DFT results

amorphous HfO2 with 6.7 OH per 100 Å² of surface, trichloro(propyl)silane adsorbed, 1.19 nm² cell, gas at 10 Pa
functional: transition-state theory on r²SCAN+rVV10
remark: not checked against measurements; includes a rearrangement of the surface; one patch of a glass that a learned potential made
log10 of the equilibrium fractional coverage by the intact molecule, ignoring reactions (250 °C): -6.6

bare Ru(0001) surface, bis(N,N'-diisopropylacetamidinato)cobalt adsorbed, 1.57 nm² cell, gas at 10 Pa
functional: transition-state theory on rev-vdW-DF2//r²SCAN+rVV10
remark: this method missed its lab check on desorption; the adsorbed molecule has a nearly broken bond
log10 of the equilibrium fractional coverage by the intact molecule, ignoring reactions (250 °C): 0.0

methylated amorphous SiO2 with 2.8 × 10¹⁴ Si-CH3/cm² and 1.4 × 10¹⁴ OH/cm² (SiOCH model), bis(N,N'-diisopropylacetamidinato)cobalt adsorbed on a full inhibitor layer of (dimethylamino)trimethylsilane (bound by SiMe3(NMe2) + H* → SiC3H9* + C2H7N; 0.7 per nm²), 1.45 nm² cell, gas at 10 Pa
functional: transition-state theory on r²SCAN+rVV10
remark: not checked against measurements; one patch of a glass that a learned potential made; the slab may have a lower form; with estimated vibrations
log10 of the equilibrium fractional coverage by the intact molecule, ignoring reactions (250 °C): -9.0

bare TiN(100) surface, dicobalt hexacarbonyl tert-butylacetylene adsorbed on a full inhibitor layer of butanethiol (bound by BuSH → C4H9S* + ½ H2; 5.6 per nm²), less one molecule per cell,, 1.78 nm² cell, gas at 10 Pa
functional: transition-state theory on r²SCAN+rVV10
remark: not checked against measurements; its electronic state is in doubt; the reference layer relaxed to a lower form; with estimated vibrations
log10 of the equilibrium fractional coverage by the intact molecule, ignoring reactions (250 °C): -10.1

bare W(110) surface, bis(acetylacetonato)dioxomolybdenum adsorbed on a full inhibitor layer of aniline (bound by aniline → C6H6N* + ½ H2; 2.7 per nm²), 1.48 nm² cell, gas at 10 Pa
functional: transition-state theory on optB88-vdW//r²SCAN+rVV10
remark: not checked against measurements; with estimated vibrations
log10 of the equilibrium fractional coverage by the intact molecule, ignoring reactions (250 °C): 0.0

bare Cu(111) surface, tetraisopropoxohafnium adsorbed on a full inhibitor layer of acetic acid (bound by AcOH → C2H3O2* + ½ H2; 6.7 per nm²), 1.48 nm² cell, gas at 10 Pa
functional: transition-state theory on rev-vdW-DF2//r²SCAN+rVV10
remark: not checked against measurements; with estimated vibrations
log10 of the equilibrium fractional coverage by the intact molecule, ignoring reactions (250 °C): -10.4

non-crystalline Si3N4 with 4.3 surface NH2 and 4.3 surface NH per square nanometer, bis(N,N'-diisopropylacetamidinato)manganese adsorbed, 2.33 nm² cell, gas at 10 Pa
functional: transition-state theory on r²SCAN+rVV10
remark: not checked against measurements; one patch of a glass that a learned potential made; the adsorbed molecule has a nearly broken bond; the slab has a lower form
log10 of the equilibrium fractional coverage by the intact molecule, ignoring reactions (250 °C): -5.7